compound & case & theory & remark & result \\
\hline
Si dangling bond (backed by two Si and one Ge) with added F near the interface of SiO2 on Si0.5Ge0.5(001) strained to Si & 0.8 Å into the Si0.5Ge0.5 from interface 2 & DFT-HSE06 & one site in one model; the site was built around H, so may be tight; a lower structure may be missing; not checked against measurements & energy required to remove the F atom to a free neutral atom at fixed defect charge 0 5.51 eV; F BE w.r.t. isolated atom (Fermi level at Si$_{0.5}$Ge$_{0.5}$ VB maximum, positive = bound) 5.51 eV; binding energy relative to an isolated F atom with the Fermi level at midgap of Si$_{0.5}$Ge$_{0.5}$ (positive = bound) 5.51 eV; binding energy with respect to free atomic fluorine for a Fermi level at the Si$_{0.5}$Ge$_{0.5}$ conduction-band edge (positive means favourable) 5.18 eV \\
Si dangling bond (backed by three Si) with added F near the interface of SiO2 on Si0.75Ge0.25(001) strained to Si & 0.8 Å into the Si0.75Ge0.25 from interface 2 & DFT-r2SCAN & one site in one model; the site was built around H, so may be tight; a lower structure may be missing; not checked against measurements & energy required to remove the F atom to a free neutral atom at fixed defect charge 0 5.66 eV; F BE w.r.t. isolated atom (Fermi level at Si$_{0.75}$Ge$_{0.25}$ VB maximum, positive = bound) 5.66 eV; binding energy relative to an isolated F atom with the Fermi level at midgap of Si$_{0.75}$Ge$_{0.25}$ (positive = bound) 5.66 eV; binding energy with respect to free atomic fluorine for a Fermi level at the Si$_{0.75}$Ge$_{0.25}$ conduction-band edge (positive means favourable) 5.52 eV \\
substitutional carbon (C_O) with additional fluorine near the a-HfO$_2$/a-In$_2$O$_3$ heterointerface & 6.4 Å into the amorphous In2O3 from interface 1 & DFT-HSE06 & one site in one model; includes a wider rearrangement of the stack; a lower state of another sort isn't counted; an unsure charge correction; its depth differs with its charge; not checked against measurements & binding energy of F relative to a free F atom (positive if bound), Fermi level at the VBM of amorphous In$_2$O$_3$ 2.04 eV; E$_b$(F) at E$_F$ = midgap of a-In$_2$O$_3$ (vs. free F atom, E$_b$ > 0 means bound) 3.06 eV; E$_{bind}$ of F (isolated-atom reference, positive = stable against loss of the atom), E$_F$ at the amorphous In$_2$O$_3$ CBM 4.08 eV \\
•N≡Ga2Al dangling bond with an added F, near the interface of SiO$_2$ on polar-face Al$_{0.25}$Ga$_{0.75}$N & 1.1 Å into the Al0.25Ga0.75N from interface 2, the N face, (000-1), of Al0.25Ga0.75N against SiO2 & DFT-r2SCAN & one site in one model; the site was built around H, so may be tight; a lower structure may be missing; the passivant doesn't stay bonded at the defect; the defect moves or rebonds away from this site; not checked against measurements & energy required to remove the F atom to a free neutral atom at fixed defect charge -1 2.14 eV; binding energy relative to an isolated F atom with the Fermi level at midgap of Al$_{0.25}$Ga$_{0.75}$N (positive = bound) 2.14 eV; binding energy with respect to free atomic fluorine for a Fermi level at the Al$_{0.25}$Ga$_{0.75}$N conduction-band edge (positive means favourable) 3.18 eV \\
an O vacancy with added F near the interface of Al2O3 on Ge(001) & 0.4 Å into the amorphous Al2O3 from interface 1, the upper (001) face of Ge against Al2O3 & DFT-r2SCAN & one site in one model; includes a wider rearrangement of the stack; not checked against measurements & energy required to remove the F atom to a free neutral atom at fixed defect charge 0 4.58 eV; BE relative to gas-phase atomic F (E$_F$ − E$_V$ = 0 in Ge, positive = favorable binding) 4.79 eV; binding energy relative to an isolated F atom with the Fermi level at Ge midgap (positive = bound) 4.66 eV \\
O vacancy with added F near the interface of orthorhombic Hf$_{0.5}$Zr$_{0.5}$O$_2$(100) on amorphous SiO$_2$ & 1.8 Å into the orthorhombic Hf0.5Zr0.5O2 from interface 1 & DFT-r2SCAN & one site in one model; not checked against measurements & energy required to remove the F atom to a free neutral atom at fixed defect charge +1 7.14 eV; energy required to remove the F atom to a free neutral atom at fixed defect charge 0 6.16 eV; binding energy (positive if bound) relative to a free F atom (Fermi level at the CBM of orthorhombic Hf0.5Zr0.5O2) 5.92 eV \\
C on Si's site with added F near the interface of nitrided SiO2 on the polar faces of 4H-SiC & 0.7 Å into the 4H-SiC from interface 1, the Si face, (0001), of 4H-SiC against nitrided SiO2 & HISS & one site in one model; not checked against measurements & E$_b$ vs. free F atom (E$_F$ = E$_c$ of 4H-SiC, > 0 if bound) 6.37 eV \\
N vacancy with added F near the HfO$_2$/GaN(0001) interface & 1.5 Å into the GaN from interface 1, the Ga face, (0001), of GaN against HfO2 & DFT-HSE06 & one site in one model; the defect moves or rebonds away from this site; includes a wider rearrangement of the stack; its depth differs with its charge; not checked against measurements & binding energy with respect to free atomic fluorine for a Fermi level at the GaN conduction-band edge (positive means favourable) 3.67 eV \\
an S vacancy with added F near the interface of amorphous HfO2 on monolayer WS2 & 1.5 Å into the monolayer WS2 from interface 1 & HISS & one site in one model; includes a wider rearrangement of the stack; its depth differs with its charge; not checked against measurements & energy required to remove the F atom to a free neutral atom at fixed defect charge -2 4.00 eV; E$_b$ relative to an isolated F atom (positive if bound), E$_F$ at the conduction-band minimum of monolayer WS$_2$ 3.90 eV \\
interfacial N dangling bond backed by three Al, with F added, in Al$_2$O$_3$/Al$_{0.25}$Ga$_{0.75}$N(0001) & 1.3 Å into the Al0.25Ga0.75N from interface 2, the N face, (000-1), of Al0.25Ga0.75N against Al2O3 & DFT-HSE06 & one site in one model; the site was built around H, so may be tight; a lower structure may be missing; not checked against measurements & energy required to remove the F atom to a free neutral atom at fixed defect charge 0 2.30 eV; F BE w.r.t. isolated atom (Fermi level at Al$_{0.25}$Ga$_{0.75}$N VB maximum, positive = bound) 1.63 eV \\
defect complex of an oxygen vacancy and an added fluorine atom near the a-HfO$_2$/a-SiO$_2$ heterointerface & 2.0 Å into the amorphous HfO2 from interface 1 & HISS & one site in one model; the defect moves or rebonds away from this site; a lower structure may be missing; not checked against measurements & binding energy of F relative to a free F atom (positive if bound), Fermi level at the VBM of amorphous HfO$_2$ 2.31 eV; E$_b$(F) at E$_F$ = midgap of a-HfO$_2$ (vs. free F atom, E$_b$ > 0 means bound) 5.49 eV \\
(V_O + F) near the interface of β-Ga$_2$O$_3$(-201) with overlying amorphous Al$_2$O$_3$ & 0.7 Å into the amorphous Al2O3 from interface 2 & DFT-r2SCAN & one site in one model; not checked against measurements & energy required to remove the F atom to a free neutral atom at fixed defect charge +1 6.53 eV; binding energy (positive if bound) relative to a free F atom (Fermi level at the CBM of β-Ga2O3) 6.34 eV \\